Calculated properties

When Pd2AsSe [P21/c] is calculated with r2SCAN meta-GGA, the closest atom–atom distance is 2.492 Å.

We ran DFT (PBEsol) on the V8Ru(110) surface [I4/mmm] (film thickness 6.3 Å) (remark: doubtful) and found that its density of states within about 0.2 eV of the Fermi energy is 1.389 states/eV per atom.

We ran DFT (PBEsol) on a thin (11-20)-oriented layer of Ce2In (around 8 angstroms thick, outermost cerium swapped out for yttrium) and found that its magnetic moment is 0.4 μB/atom.

When the YNbSn(100) surface [P4/nmm] (film thickness 6.2 Å) is calculated with HSE06 hybrid DFT, the calculated electronic band gap is 0.0 eV.

We ran r2SCAN meta-GGA on Au substituting for Mg in MgTi2Sn [P4/mmm] (1 in 8) and found that its unit-cell parameter a is 4.153 Å, its c lattice constant is 4.298 Å, its average of the 12 shortest interatomic distances from the doping site is 2.951 Å and its ΔV/V (per-atom volumes) is -0.645 %.

We ran rMS-RPBEl on A15 Nb3Te and found that its density of states within about 0.4 eV of the Fermi energy is 0.530 states/eV per atom.

When CdZn2S2Se [P6_3mc] is calculated with PBEsol0, the calculated largest eigenvalue gap in the neighborhood of the Fermi level is 2.982 eV and the calculated HOMO-LUMO energy gap ΔE_HL is 2.982 eV.

We ran DFT-LDA on Ga_Mg (site 2 of 5) in Mg14InSn [P4/mmm] (1 out of 28) and found that its density of states within about 0.4 eV of the Fermi energy is 0.368 states/eV per atom.

When the (001) surface of Mg5ZnGa6 [Immm] (12.7 Å film) is calculated with HSE06 hybrid DFT (remark: doubtful), the electron work function is 3.9 eV.

We ran HSE06 hybrid DFT on Sb_S (site 1 of 2) in Pb4S2SeTe [Pm] (1 out of 8) and found that its calculated largest eigenvalue gap in the neighborhood of the Fermi level is 0.516 eV and its calculated HOMO-LUMO energy gap ΔE_HL is 0.000 eV.

We ran DFT (PBEsol) on the Mn6Ge2P(10-10) surface [P-62m] (film thickness 21.9 Å) and found that its density of states within about 0.2 eV of the Fermi energy is 0.876 states/eV per atom, its spin polarization around the Fermi energy is 34.98 % and its largest single-site spin moment (m_max) is 2.838 μB.

We ran HSE12 on the Rh3In(100) surface [Pmmn] (film thickness 6.8 Å) (remark: doubtful: it includes the strain energy of another functional's geometry) and found that its surface energy γ is 1.6 J/m2.

When the (11-20) surface of Ba2MgAu6Si [R-3m] (10.1 Å film) is calculated with DFT-LDA (remark: doubtful), the density of states within about 0.2 eV of the Fermi energy is 0.405 states/eV per atom.

We ran r2SCAN meta-GGA on I_i (q = 0) in KNa2AcI6 [R3] (30-atom host supercell) and found that its calculated largest eigenvalue gap in the neighborhood of the Fermi level is 3.775 eV and its calculated HOMO-LUMO energy gap ΔE_HL is 0.000 eV.

When Ta2RuNiSn2 [I-42d] is calculated with optB88-vdW (remark: doubtful: it includes the strain energy of another functional's geometry), the enthalpy of formation is -0.2 eV per atom.

We ran HSE06 hybrid DFT on V_Pd (q = 0) in PtPd [P-6m2] (Pt-rich case, periodic cell with 36 atoms) (remark: doubtful: it includes the strain energy of another functional's geometry) and found that its E_f is 0.8 eV.

We ran DFT (PBEsol) on V_F (q = 0) in rubidium hexafluorobismuthate [R-3] (24-atom host supercell) and found that its net μ_spin per cell is 1 μB and its largest single-site spin moment (m_max) is 0.167 μB.

When Cs4Pd2Te3Se [Pm] is calculated with r²SCAN+D3(BJ), the m_e* is 0.78 mₑ.

We ran DFT (PBEsol) on the (001) surface of Y4PdNi [C2/c] (5.1 Å film) and found that its surface energy γ is 1.0 J/m2.

We ran r²SCAN+rVV10 on Ru_Ti in 1T-titanium(IV) sulfide (1 out of 9) (remark: doubtful: the moment doesn't fit the electron count, so bands are partly filled on this k-mesh) and found that its net μ_spin per cell is 1.709 μB and its largest single-site spin moment (m_max) is 0.953 μB.

When the strontium selenate(001) surface [P2_1/c] (film thickness 3.5 Å) is calculated with DFT (PBEsol), the EA is 3.1 eV.

We ran PET-OMat-S (machine-learned potential) on Tl_In (site 1 of 2) in Cu2ZnIn2S5 [P1] (1 out of 8) and found that its substitutional energy is 1.1 eV.

When Zr3Co2In3 [P31m] is calculated with HSE12s, the density of states within about 0.4 eV of the Fermi energy is 0.269 states/eV per atom.

When the CaMg4Au2(001) surface [P4_2/mnm] (film thickness 4.4 Å) is calculated with v2-sregTM (remark: doubtful), the electron work function is 3.6 eV.

We ran DFT (PBEsol) on Sn_Bi in SrBiNO5 [P1] (1 out of 4) (remark: doubtful: it relaxed to a cell whose proportions differ from the given one's by over 8%) and found that its substitutional energy is 0.3 eV.

We ran SevenNet-0+D3(BJ) (machine-learned potential) on Na2GaF5 [C2/m] and found that its volume per atom is 13 Å³ per atom.

We ran HSE06 hybrid DFT on a neutral Rh vacancy in Hf3Rh2NiInAl2 [Cm] (27-atom cell, from the pure elements) (remark: doubtful: it includes the strain energy of another functional's geometry) and found that its E_f is 3.5 eV.

When GeBrAt [P3m1] is calculated with rVV10, the calculated largest eigenvalue gap in the neighborhood of the Fermi level is 1.614 eV and the calculated HOMO-LUMO energy gap ΔE_HL is 1.614 eV.

When Zn_Al (site 1 of 3) in WAl5 [P6_322] (1 out of 40) is calculated with r²SCAN+SOC, the density of states within about 0.4 eV of the Fermi energy is 0.174 states/eV per atom.

When S_O (site 3 of 6) in CuI2O6 [P2_1] (1 out of 24) is calculated with HLE16 (remark: doubtful: the run may have ended in a false, metastable or unconverged electronic or spin state), the calculated largest eigenvalue gap in the neighborhood of the Fermi level is 2.111 eV and the calculated HOMO-LUMO energy gap ΔE_HL is 0.000 eV.

We ran r2SCAN meta-GGA on TiNb2Ga3 [P2/m] and found that its unit-cell parameter a is 3.970 Å, its cell parameter along the b axis is 4.084 Å, its c lattice constant is 6.243 Å, its D_calc is 7.660 g/cc, its mean NN distance is 2.785 Å and its average distance between Ti and its 12 nearest neighbours is 2.821 Å.

When Pb_Ga in Ga4NPAs2 [I-42m] (1 out of 16) is calculated with r²SCAN+rVV10, the substitutional energy is 2.2 eV.